Simulation summary

1. Ga6AlSb7 (space group Cm), neutral Sb-on-Ga antisite (site 4 of 6), 42-atom cell: HSE06 (remark: doubtful) net spin moment of the cell 0.000 μB
2. SrTiSi₂O₇ (space group Cmcm, #63), substitutional iron on the titanium site, site fraction 1/4: r2SCAN net spin moment of the cell 4 μB, largest spin moment on one atom 3.000 μB
3. YScCu₂O₂Se₂ (space group P4mm, #99), neutral copper-on-selenium antisite defect (site 2 of 2), 32-atom host supercell: r2SCAN net spin moment of the cell 1 μB, largest spin moment on one atom 0.081 μB
4. CaMg₅As₄ (space group P3̄m1, #164), substitutional aluminum on the magnesium site (site 1 of 3), site fraction 1/35: r2SCAN net spin moment of the cell 1 μB, largest spin moment on one atom 0.352 μB
5. H4CdCN2OCl2 (space group P-1), Te substituting for Cl (2-fold site), 1 in 8: rVV10 net spin moment of the cell 1 μB, largest spin moment on one atom 0.339 μB
6. α-quartz SiO2 (space group P3221), Bi substituting for Si, 1 in 9: r2SCAN net spin moment of the cell 1 μB, largest spin moment on one atom 0.305 μB
7. Cs₄HBr₃ (space group Cmmm, #65), substitutional tellurium on the bromine site (site 1 of 2), doped with 5.56% tellurium: r2SCAN net spin moment of the cell 1 μB, largest spin moment on one atom 0.793 μB
8. Rb2ScInBr6 (space group R-3), neutral In interstitial, 30-atom cell: PBEsol net spin moment of the cell 1 μB, largest spin moment on one atom 0.160 μB
9. ordered Cs₁.₅K₀.₅S (space group P4̄m2, #115), neutral vacancy on the cesium sublattice (site 1 of 3), 24-atom host supercell: PBEsol net spin moment of the cell 0.927 μB, largest spin moment on one atom 0.119 μB
10. ZnCN2 (space group C2), Se substituting for N, 1 in 16: TASK net spin moment of the cell 1.003 μB, largest spin moment on one atom 0.280 μB
11. BaSi2 (space group P4332), Bi substituting for Si, 1 in 32: PBEsol (remark: doubtful: the moment doesn't fit the electron count, so bands are partly filled on this k-mesh) net spin moment of the cell 0.725 μB, largest spin moment on one atom 0.033 μB
12. KLa2TaO6 (space group R3), Ba substituting for K, 1 in 4: PBEsol net spin moment of the cell 0.926 μB, largest spin moment on one atom 0.187 μB
13. Rb₂FeI₄ (space group P2₁, #4), neutral vacancy on the rubidium sublattice (7-fold site), 28-atom host supercell: HSE06+SOC net spin moment of the cell 16.94 μB, largest spin moment on one atom 3.846 μB, largest orbital moment on one atom, in size 0.173 μB
14. Pb₆S₅Se (space group P3̄m1, #164), substitutional nitrogen on the sulfur site (site 2 of 3), site fraction 1/15: HSE06 (remark: doubtful) net spin moment of the cell 1 μB, largest spin moment on one atom 0.152 μB
15. HfTi5N4O6 (space group Cm), Si substituting for N (site 1 of 4), 1 in 12: WC net spin moment of the cell 1 μB, largest spin moment on one atom 0.436 μB
16. Ag₂MnSnS₄ (space group I4̄, #82), substitutional gallium on the tin site, site fraction 1/4: PBEsol (remark: doubtful) net spin moment of the cell 0.004 μB, largest spin moment on one atom 3.839 μB
17. VB₂F₈ (space group C2/m, #12), substitutional oxygen on the fluorine site (site 3 of 3), doped with 6.25% oxygen: LDA net spin moment of the cell 5 μB, largest spin moment on one atom 3.009 μB
18. Ca₃ZnMnO₆ (space group R3̄c, #167), substitutional indium on the zinc site, site fraction 1/4: AM05 (remark: not the ground state) net spin moment of the cell 11 μB, largest spin moment on one atom 2.240 μB
19. 3R-gallium selenide, substitutional rhenium on the selenium site (site 2 of 2), site fraction 1/14: rVV10 net spin moment of the cell 3 μB
20. manganese bromide (MnBr₂) (space group P6₃mc, #186), neutral vacancy on the manganese sublattice, 24-atom host supercell: LDA net spin moment of the cell 33 μB, largest spin moment on one atom 4.485 μB
21. Pt₇Ni (space group Fm3̄m, #225), neutral interstitial boron atom, 32-atom host supercell: TM (remark: doubtful) net spin moment of the cell 6.349 μB
22. ReOCl₄ (space group I4, #79), neutral vacancy on the oxygen sublattice, 30-atom host supercell: r2SCAN net spin moment of the cell 7 μB, largest spin moment on one atom 0.938 μB
23. BaThP₂O₈ (space group C2/c, #15), substitutional tin on the phosphorus site, site fraction 1/8: LDA net spin moment of the cell 0.998 μB, largest spin moment on one atom 0.538 μB
24. Sn₂CN₂O (space group Pccn, #56), substitutional germanium on the nitrogen site, site fraction 1/16: PBEsol (remark: doubtful: the moment doesn't fit the electron count, so bands are partly filled on this k-mesh) net spin moment of the cell 0.889 μB, largest spin moment on one atom 0.069 μB
25. TiIr₆Rh (space group Fm3̄m, #225), substitutional cobalt on the rhodium site, site fraction 1/4: HSE06 (remark: doubtful) net spin moment of the cell 0.582 μB
26. zircon-type LuVO4 (space group I41/amd), Na substituting for V, 1 in 6: PBEsol net spin moment of the cell 4 μB, largest spin moment on one atom 0.714 μB
27. delafossite copper gallium oxide (space group R3̄m, #166), substitutional sodium on the gallium site, doped with 25% sodium: r2SCAN net spin moment of the cell 2 μB, largest spin moment on one atom 0.339 μB
28. zinc-blende CdTe (space group F-43m), Ru substituting for Cd, 1 in 16: DD-RSH-CAM net spin moment of the cell 2 μB, largest spin moment on one atom 1.649 μB
29. Ni₂H (space group P3̄m1, #164), neutral vacancy on the nickel sublattice, 27-atom host supercell: r2SCAN (remark: doubtful) net spin moment of the cell 6.96 μB
30. YZnPS, neutral phosphorus-on-sulfur antisite defect in a sheet, 32-atom host supercell: LDA (remark: doubtful: the moment doesn't fit the electron count, so bands are partly filled on this k-mesh) net spin moment of the cell 0.777 μB, largest spin moment on one atom 0.173 μB
31. monoclinic lanthanum tantalate, substitutional barium on the lanthanum site, site fraction 1/4: r²SCAN+rVV10 net spin moment of the cell 1 μB, largest spin moment on one atom 0.600 μB
32. K₂YSbS₄ (space group P2/m, #10), neutral interstitial copper atom, 32-atom host supercell: PBEsol net spin moment of the cell 1 μB, largest spin moment on one atom 0.183 μB